Calculated properties

crystal & space group & case & method & remark & result \\
\hline
Rh(acac)(cod) adsorbed on Rh(111) precovered with 5.7 NH per nm² & - & 1.57 nm² cell, acac: acetylacetonate, cod: 1,5-cyclooctadiene & RPBE//rev-vdW-DF2 & the same calculation in rev-vdW-DF2 missed its lab check on clean surfaces; it binds differently on the clean surface & change in adsorbate binding energy from the clean surface (positive = weakened, negative = strengthened) -0.02 eV \\
ZrW2 & Fd-3m & - & r²SCAN + Boltzmann transport with electron-phonon scattering & this method missed its lab check & electron-phonon resistivity ρe-ph at T = 295 K 11.2 uOhm cm; electron mean free path λ at 295 K, from the ρλ product and the phonon-limited resistivity 14.0 nm \\
orthorhombic Hf0.5Zr0.5O2 sandwiched between two TiN(111) electrodes with 5.6 extra O/nm² & - & O atom (bonded to 2 Zr at 2.12 to 2.17 Å and 2 Hf at 2.12 to 2.27 Å; 2.9 Å from the defect's centre; 4.3 Å into the orthorhombic Hf0.5Zr0.5O2 from the electrode's outer plane that the polarization points towards) at interstitial C (1.4 Å outside the electrode's outer plane that the polarization points towards) in a stack & DFT (r2SCAN) & one small model of the interface; the oxide has a head-to-head domain wall; includes a wider rearrangement of the stack & O Bader charge (ground state) -1.35 e \\
amorphous In-Ga-Zn-O (In:Ga:Zn = 5:1:3) & - & In atom (neighbours O at 2.05, 2.13, 2.22 and 2.30 Å; H at 1.89 Å; nearest metal Ga at 2.95 Å; 1.89 Å from the defect) at an O vacancy holding one H (charge +1; as H on metal; the missing O was bonded to 2 In and 1 Zn; nearest metals In at 2.1 Å, In at 2.1 Å, Zn at 2.2 Å, In at 3.2 Å and Zn at 3.2 Å) & LAK on r²SCAN geometries & such values missed their lab check, which had only other elements; a learned potential made the glass; the sign means little, as η is near 1 & C_Q(¹¹⁵In) 232 MHz; EFG tensor asymmetry 0.95 \\
amorphous SiO2 with 4.1 OH/nm² & - & reaction C6H4N3* + H* → benzotriazole at a full inhibitor layer of benzotriazole (bound by benzotriazole + OH* → C6H4N3* + H2O; 2.1 per nm²), 1.45 nm² cell & rev-vdW-DF2//r²SCAN+rVV10 & r2SCAN+rVV10 missed its lab check on layers' densities and losses; one patch of a glass that a learned potential made; the saddle covers only part of the step; the slab has a lower form & energy barrier to reaction 1.76 eV \\
clean (110) surface of molybdenum & - & reaction MoO2Cl2 → MoOCl2* + O* at a full inhibitor layer of hexanethiol (bound by HexSH → C6H13* + S* + ½ H2; 2.6 per nm²), 1.54 nm² cell & rev-vdW-DF2//r²SCAN+rVV10 & not checked against measurements; from a constrained structure, not a true saddle; other bonds change too; the inhibitors move aside, over an unknown barrier & transition-state energy relative to the separated reactants -2.23 eV; change in transition-state energy due to the inhibitor (inhibited − uninhibited, most favorable site on each) 2.42 eV \\
single H2O inserted into amorphous In-Ga-Zn oxide (4:2:3 cation ratio) as an intact molecule or an OH pair & - & at a site beside a void where it rests at charge 0 as two hydroxyls, with O bonded to Zn at 2.12 Å, In at 2.18 Å, In at 2.21 Å, and O bonded to In at 2.19 Å, In at 2.25 Å, In at 2.43 Å, Fermi level at the conduction band minimum, against water vapour & HSE06 (relaxed in HSE06) & a learned potential made the glass; not checked against measurements, and a related check on crystals missed; without dispersion; one site in one model & formation energy in charge state 0 -0.90 eV \\
P substituting for Al at the Σ3 (111)[1-10] symmetric tilt grain boundary in RhAl with the CsCl structure & - & one solute atom per 0.61 nm² & RPBE & not checked against measurements; the fracture surfaces are metastable & change in ideal work of separation per segregant atom, Rice-Wang thermodynamic model, segregant at its most favourable site on either fracture surface (negative if embrittling) -1.46 eV \\
distorted form of the adsorbate-free c-TaN(100) surface & - & surface N atom (bonded to Ta, and to C of the adsorbate; 1.6 Å above the adsorbate-free surface's top heavy atom) beside reacted CO (turned into CNO (with N from the slab, on Ta)), coverage 0.65 per nm² & r²SCAN+rVV10 & the thin slab distorts; the surface is metastable, as it has a lower form; includes a rearrangement of the slab; other products may be lower & internuclear distance of the nitrogen-tantalum bond 2.21 angstrom; N–C bond length to the adsorbate 1.19 angstrom \\
gaseous SiCpCl3 & - & name: trichloro(cyclopentadienyl)silane & ωB97M-V//ωB97X-D3(BJ) & not checked against measurements & vertical ionization potential 8.74 eV; adiabatic ionization energy 8.40 eV; AEA 0.38 eV; vertical detachment energy of the anion 2.47 eV \\
free pair of neutral cesium and lutetium atoms & - & lowest electronic state found, relative to the separate atoms & scalar-relativistic r²SCAN & not checked against measurements & interaction potential at an internuclear distance of 2.6 Å 0.778 eV; interaction potential at an internuclear distance of 2.8 Å 0.151 eV; interaction potential at an internuclear distance of 3 Å -0.185 eV; interaction potential at an internuclear distance of 3.25 Å -0.369 eV \\
a (111) superlattice of perovskite SrTiO3 and CaHfO3 & - & 3 and 1 cation planes in turn, stress-free, space group R3 & DFT (LDA) & not checked against measurements & calculated E_gap 2.62 eV \\